Simulation summary

r2SCAN on HSE06 geometries predicts that Ca on Al's site next to interstitial Cu in alpha-Al2O3 (R-3c) (charge +2, spin 1, about C1 symmetry, nucleus: Cu with 6 O at 1.87 to 1.92 Å and 1 Al at 2.27 Å, part of the defect and with the most spin) (remark: transition-metal guests' couplings missed their lab check; the orbital term is left out, and may be large) has an axial hyperfine parameter b of copper-63 (A∥ = a_iso + 2b) of -8.37 MHz.
HSE06 gives the Cu(Zn)-Mg(Zn) associate in wurtzite zinc oxide (charge +1, spin 1, about C1 symmetry, nucleus: Cu with 4 O at 1.89 to 1.90 Å, part of the defect and with the most spin) (remark: transition-metal guests' couplings missed their lab check; the orbital term is left out, and may be large) an axial hyperfine parameter b of copper-63 (A∥ = a_iso + 2b) of 41.8 MHz.